At the DFT-PBEsol level, Mg1 O6 Sc2 Si1 (R-3) shows an orientationally averaged refractive index in the long-wavelength limit of 2.064 and an extraordinary minus ordinary refractive index of -0.091. According to DFT-PBEsol, Cd4 Mg1 S5 (I-4) has an orientationally averaged refractive index in the long-wavelength limit of 2.398.